formula, symmetry, case, theory, remark, result
Li4OBr2, I4/mmm, +0.75% uniaxial strain along [110], PET-MAD-S 1.6 (machine-learned potential), without LO-TO splitting, highest-frequency Γ mode without LO–TO splitting 535 cm^-1
CaCdSe2, R-3m, -, DFT (PBEsol), doubtful, orientationally averaged effective hole mass (harmonic average) 0.410 mₑ
Mn, R-3m, at 15 GPa, WC, -, electronic density of states near the Fermi level (within about 0.2 eV) 1.322 states/eV per atom; mean Fermi speed 3.091 10⁵ m/s
MnCo3Ga4, P4/mmm, +3% uniaxial strain along [001], DFT (PBEsol), -, calculated band gap Eg 0.00 eV
Al4BNAs4, R3m, -, B3PW91, -, calculated band gap Eg 0.87 eV
InGaPBi, P3m1, -, WC, -, cell volume per atom 28.3 Å³ per atom
Ca2YS3, P-3m1, -1.5% uniaxial strain along [0001], hybrid DFT (HSE06), -, calculated band gap Eg 0.00 eV
Pb2WO5, C2/c, -, MACE-MPA-0 (machine-learned potential), -, cell volume per atom 16.0 Å³ per atom
TiNbGaC, P-6m2, -, DFT (PBEsol), -, cell volume per atom 13.7 Å³ per atom
TaZnGaAl, I-4m2, -, HISS, -, Debye temperature derived from elastic moduli 430.2 K
BiOI, C2/m, -, r²SCAN+D3(BJ), -, ΔHf -1.09 eV/atom
GaP, P63/mmc, -, GFN1-xTB (tight binding), -, total energy per atom referenced to the zinc-blende (B3) structure 405.3 meV/atom
alpha-Bi2SeO5, -, -1.6% biaxial strain in the (100) plane, PET-OMat-S+D3(BJ) (machine-learned potential), -, energy difference ΔE with respect to the unstrained lattice 3.135 meV/atom; average in-plane stress (σxx + σyy)/2 (tensile > 0) -1.921 GPa
BeZn2Te3, P3m1, at 1 GPa, DFT (PBEsol), -, low-frequency dielectric constant 10.3
ZrCr2SiC4, P3m1, -, DFT (PBEsol), -, ΔHf 0.23 eV/atom
trigonal BaSi2, P-3m1, +1.5% biaxial strain in the (0001) plane, PET-OMAD-S (machine-learned potential), -, energy difference ΔE with respect to the unstrained lattice 3.852 meV/atom; average in-plane stress (σxx + σyy)/2 (tensile > 0) 1.508 GPa
Ba2Y2O5, C2/m, -3% uniaxial strain along [100], DFT (r2SCAN), -, unit-cell parameter a 11.98 Å; b-axis length 4.346 Å; cell parameter along the c axis 7.061 Å; density ρ 5.727 g cm⁻³; average nearest-neighbor distance 2.339 Å; shortest Ba–X distance (X in the first shell) 2.622 Å
CsCaAs, P4/nmm, -, WC, -, calculated band gap Eg 1.57 eV
Ba3Zr2SnO9, P-3m1, -, rigid-ion Morse (force field), without LO-TO splitting, highest-frequency Γ mode without LO–TO splitting 897 cm^-1
BaYCuS3, Cmcm, +2.25% shear strain between [001] and [010], DFT (PBEsol), -, minimum optical phonon frequency ω_min at the Γ point (imaginary modes negative) 62.49 cm^-1
Mg3HgZn4S8, P3m1, -, DFT (PBEsol), -, cell volume per atom 21.2 Å³ per atom
MnZn3Te4, P-42m, -, vdW-DF2, -, electron effective mass m* 0.87 mₑ
BaNi2Sn2O7, I4/mmm, -, hybrid DFT (HSE06), not the ground state, net magnetization 0.33 μB per atom
Co2NiGe2, R3m, at 8 GPa, DFT (r2SCAN), -, calculated band gap Eg 0.00 eV
Sr2MnO3, Immm, +1% uniaxial strain along [010], DFT (PBEsol), -, net magnetization 0.54 μB per atom
CsVOBrCl3, P1, +2% biaxial strain in the (100) plane, DFT (PBEsol), without LO-TO splitting, highest-frequency Γ mode without LO–TO splitting 1044 cm^-1
CuSnCl6, R-3, -, SevenNet-l3i5 (machine-learned potential), doubtful: the cell is unstable against strain in DFT, C11 25.78 GPa; C12 21.93 GPa; C13 19.74 GPa; C33 59.00 GPa; C44 -3.48 GPa
Ca3Mg3Ge2O2, Fmm2, -, DFT (PBEsol), -, longitudinal wave velocity of the polycrystalline aggregate 6.137 km/s; transverse wave speed cT in a polycrystalline solid 3.728 km/s; Debye temperature derived from elastic moduli 470.2 K
BaLiCu2, R3m, -, SOGGA, -, "electronic density of states near the Fermi level (within about 0.2 eV) 0.655 states/eV per atom; mean Fermi speed 3.281 10⁵ m/s; isotropically averaged Drude plasma energy 3.522 eV; bare in-plane plasma frequency ωp,ab 3.938 eV; free-carrier plasma energy in the c direction 2.489 eV; direction-averaged ρλ 17.35 10⁻¹⁶ Ω m²"
Pb4SnS3Se2, Imm2, "-3% biaxial strain in the (100) plane, other dimensions held", DFT (r2SCAN), -, minimum optical phonon frequency ω_min at the Γ point (imaginary modes negative) -96.65 cm^-1
Ga4NP2Sb, P3m1, -, DFT (PBEsol), -, cell volume per atom 19.7 Å³ per atom
Y3C2, C2/m, -, hybrid DFT (HSE06), -, electronic density of states near the Fermi level (within about 0.4 eV) 0.248 states/eV per atom